transition-state theory on HSE06-D3(BJ)//r2SCAN+rVV10 predicts that the reaction OH* + iPrOH → OiPr* + H2O (iPrOH = isopropanol) on non-crystalline SiO2 with 4.1 surface OH groups per square nanometer (lateral cell area 1.45 nm², under 10 Pa of gas) (remark: r2SCAN+rVV10 missed its lab check on sticking probabilities; one patch of a glass that a learned potential made; the slab has a lower form) has a log10 of the net rate per site in s⁻¹, ignoring competing reactions (150 °C) of -6.9, a log10 of the net rate per site in s⁻¹, ignoring competing reactions (250 °C) of -5.8, a log10 of the net rate per site in s⁻¹, ignoring competing reactions (350 °C) of -5.1 and a log10 of the net rate per site in s⁻¹, ignoring competing reactions (450 °C) of -4.6. transition-state theory on optB88-vdW//r2SCAN+rVV10 gives the reaction Ru(tmm)(CO)3 → C7H5O3Ru* + H* (by C-H scission; Ru(tmm)(CO)3 = tricarbonyl(trimethylenemethane)ruthenium) at a full inhibitor layer of methanesulfonic acid (bound by MeSO3H → CH3SO3* + ½ H2; 5.7 per nm²) on clean Ru(0001) (lateral cell area 1.57 nm², under 10 Pa of gas) (remark: not checked against measurements; a higher saddle may lie on the way; an inhibitor lifts off the surface, over an unknown barrier; assumes that the H is carried off; includes a rearrangement of the surface; the inhibitors move aside, over an unknown barrier; with estimated vibrations) a log10 of the net rate per site in s⁻¹, ignoring competing reactions (150 °C) of -26.2, a log10 of the net rate per site in s⁻¹, ignoring competing reactions (250 °C) of -21.5 and a log10 of the net rate per site in s⁻¹, ignoring competing reactions (350 °C) of -18.2. transition-state theory on optB88-vdW//r2SCAN+rVV10 predicts that the reaction [C4H11N]* + MoCl5 → [C4H11N]·MoCl5 at a full inhibitor layer of butylamine (bound by BuNH2 → C4H11N*; 1.7 per nm²) on a-Si3N4 slab terminated by NH2 (4.3 nm⁻²) and NH (4.3 nm⁻²) (lateral cell area 1.16 nm², under 10 Pa of gas) (remark: not checked against measurements; an unconfirmed saddle; its edge-sharing tetrahedra may be unusually reactive; one patch of a glass that a learned potential made; the slab has a lower form; with estimated vibrations) has a log10 of the net rate per site in s⁻¹, ignoring competing reactions (250 °C) of 1.0, a log10 of the net rate per site in s⁻¹, ignoring competing reactions (400 °C) of 3.6 and a log10 of the net rate per site in s⁻¹, ignoring competing reactions (550 °C) of 3.9.